Computed values

manganese at the Σ9 (221)[11̄0] symmetric tilt grain boundary in fcc iridium, one solute atom per 0.89 nm²
functional: r2SCAN meta-GGA
remark: not checked against measurements
free surface segregation energy E_seg (bulk Ir substitutional reference, most stable site on either fracture surface, exothermic negative): -0.58 eV

Cu segregant at the coincidence interface between Ir(111) and β-Si₃N₄(0001), one solute atom per 1.60 nm², matched at 25:3 surface cells, rotated by 30°, Si3N4 strained by 3.2% and 3.2%
functional: r2SCAN meta-GGA
remark: not checked against measurements; an idealized interface, with no sites tried inside the Si3N4; may not be fully relaxed; includes a transfer of charge that parted faces wouldn't have
E_seg^FS, solute from a bulk substitutional site in Ir to the Si₃N₄ fracture surface (negative = binding): 0.37 eV

Cl segregant at the Ti-terminated Ir(111)/TiN(111) coincidence interface, one solute atom per 1.02 nm², matched at 16:13 surface cells, rotated by 13.9°, TiN strained by 0.8% and 0.8%
functional: r2SCAN meta-GGA
remark: not checked against measurements; an idealized interface, with no sites tried inside the TiN; the conductor would break within itself first
E_seg^FS, solute from a bulk substitutional site in Ir to the TiN fracture surface (negative = binding): -8.39 eV

F at the coincidence interface of Ir(111) with two sheets of graphene, one solute atom per 0.83 nm², matched at 13:16 surface cells, rotated by 13.9°, graphene strained by -0.5% and -0.5%
functional: r2SCAN+rVV10
remark: not checked against measurements; an idealized interface, with no sites tried inside the graphene
ΔE_seg^s, bulk Ir substitutional site → Ir fracture surface (negative if segregation is favored): -4.45 eV

interfacial Th in the Ir(111)/Al₂O₃(0001) coincidence interface (alpha polymorph of Al₂O₃, Al-terminated), one solute atom per 0.77 nm², matched at 3:1 surface cells, rotated by 30°, Al2O3 strained by -1.1% and -1.1%
functional: r2SCAN meta-GGA
remark: not checked against measurements; an idealized interface, with no sites tried inside the Al2O3; the cell's two interfaces act on each other across the thin layer
ΔE_seg^s, bulk Ir substitutional site → Ir fracture surface (negative if segregation is favored): -4.43 eV

S segregant at the O-terminated Ir(111)/SiO₂(0001) coincidence interface (SiO₂ as α-quartz), one solute atom per 0.83 nm², matched at 13:4 surface cells, rotated by 13.9°, SiO2 strained by -0.4% and -0.4%
functional: r2SCAN meta-GGA
remark: not checked against measurements; an idealized interface, with no sites tried inside the SiO2; the partner has distorted; the fracture surfaces are metastable; the bare oxygen-rich face may have a lower form
ΔE_seg^s, bulk Ir substitutional site → Ir fracture surface (negative if segregation is favored): -5.05 eV

S at the coincidence-lattice interface between Ir(111) and Si-terminated 3C-SiC(111), one solute atom per 0.77 nm², matched at 4:3 surface cells, rotated by 30°, SiC strained by 1.9% and 1.9%
functional: r2SCAN meta-GGA
remark: not checked against measurements; an idealized interface, with no sites tried inside the SiC; the conductor would break within itself first; includes a transfer of charge that parted faces wouldn't have
E_seg^FS, solute from a bulk substitutional site in Ir to the SiC fracture surface (negative = binding): -4.80 eV

Th-decorated coherent Ir(111)/Ru(0001) interface, one solute atom per 0.77 nm², matched at 1:1 surface cells, rotated by 0°, Ru strained by 0.5% and 0.5%
functional: r2SCAN meta-GGA
remark: not checked against measurements; an idealized interface, with no sites tried inside the Ru; the conductor would break within itself first
energy change on moving the solute from a substitutional site in bulk iridium to the ruthenium fracture surface (negative if bound): -2.68 eV